Sr4Pd4SbAs3 (Imm2) by HSE06 -> energy of mixing from SrPdSb and SrPdAs in the P63/mmc structure 5.994 meV/atom